Crystal	Symmetry	System	Method	Mean lattice thermal conductivity at 600 K by the Boltzmann equation in r2SCAN [W/(m K)]	Lattice thermal conductivity in its worst direction at 600 K by the Boltzmann equation in r2SCAN [W/(m K)]	Ratio of the best direction's lattice thermal conductivity to the worst's at 600 K by the Boltzmann equation in r2SCAN	Mean width of the phonons, as a share of their frequency, at 600 K by the Boltzmann equation in r2SCAN [%]	Share of the lattice thermal conductivity that is tunnelling between modes at 600 K by the Boltzmann equation in r2SCAN [%]	Mean lattice thermal conductivity in grains of 50 nm at 600 K by the Boltzmann equation in r2SCAN [W/(m K)]
Pt16Sn16S15	R3	temperature: 600, grain: 50	Boltzmann equation in r²SCAN	2.57	2.37	1.26	1.14	7.64	1.21